| compound | space group | functional | remark | relative energy E_rel (reference: P3121 structure) [meV/atom] |
|---|---|---|---|---|
| HgTe | F-43m | PBE+D3 | doubtful: it includes the strain energy of another functional's geometry | 7.90 |
| rock-salt HgSe | Fm-3m | PBE | doubtful: it includes the strain energy of another functional's geometry | 2.56 |
| rutile (TiO2) | - | SevenNet-l3i5 (machine-learned potential) | - | -8.47 |
| monoclinic Te | C2/m | PBEsol | doubtful: it includes the strain energy of another functional's geometry | 22.39 |
| fluorite-type SiO2 | Fm-3m | PBE+D3 | - | 1083 |